cubic Cs2PCl6 (Fm-3m)
functional: r²SCAN+rVV10 shifted to the HSE06 gap
absorption coefficient at 589 nm from direct transitions: 0.00 per μm
ideal PCE at 0.5 μm absorber thickness (direct transitions only): 5.2 %